{"compound": "the reaction Mo((CH3)3CN)* → Mo(CH3C(CH2)(CH3)N)* + H* on Si-terminated Mo5Si3(110)", "method": "harmonic transition-state theory on r²SCAN+rVV10//rev-vdW-DF2", "remark": "the same calculation in rev-vdW-DF2 missed its lab check on barriers", "log₁₀ of the forward rate constant kf (s⁻¹) at 200 °C": -9.0, "log₁₀ of the forward rate constant kf (s⁻¹) at 300 °C": -5.2, "log₁₀ of the forward rate constant kf (s⁻¹) at 400 °C": -2.6, "lg(k_rev/s⁻¹) at 300 °C, site-normalised, unit coverages": -5.6}
{"compound": "the reaction MoO2Cl2* → MoOCl2* + O* on Mo(110) precovered with 5.3 H per nm²", "system": "1.12 nm² cell", "method": "harmonic transition-state theory on optB88-vdW//rev-vdW-DF2", "remark": "the same calculation in rev-vdW-DF2 missed its lab check on clean surfaces' barriers; it may split as it lands; may be too fast, as any rise to the separated fragments isn't counted", "log₁₀ of the forward rate constant kf (s⁻¹) at 200 °C": 10.0, "log₁₀ of the forward rate constant kf (s⁻¹) at 300 °C": 10.6, "log₁₀ of the forward rate constant kf (s⁻¹) at 400 °C": 11.0}
{"compound": "H2(ads) → 2 H(ads) on acac-covered Ir(111) (3.1 ligands nm⁻²)", "system": "1.61 nm² cell, acac: acetylacetonate", "method": "harmonic transition-state theory on rev-vdW-DF2", "remark": "this method missed its lab check on clean surfaces' barriers; an adsorbed state may be short-lived; only a state on top of the layer, and a chemisorbed one may have been missed; it may split as it lands; the layer has a lower arrangement that the search missed; the search may have missed a lower arrangement of the layer; no saddle, as the path falls straight to the products", "log₁₀ of the forward rate constant kf (s⁻¹) at 200 °C": 11.4, "log₁₀ of the forward rate constant kf (s⁻¹) at 300 °C": 11.2, "log₁₀ of the forward rate constant kf (s⁻¹) at 400 °C": 11.1}
{"compound": "RuCl2(CO)3 + O → RuCl2(CO)2 + CO2 reaction with all species adsorbed on Ru(0001)", "method": "harmonic transition-state theory on rev-vdW-DF2", "remark": "this method missed its lab check on barriers; the saddle is only one stage's, and another may be higher; DFT didn't follow the whole path; further bonds break past the saddle", "log10 of the forward rate constant in s⁻¹ at 200 °C, per site at unit coverages": -5.6, "log10 of the forward rate constant in s⁻¹ at 300 °C, per site at unit coverages": -2.5, "log10 of the forward rate constant in s⁻¹ at 400 °C, per site at unit coverages": -0.3, "lg(k_rev/s⁻¹) at 300 °C, site-normalised, unit coverages": 5.2}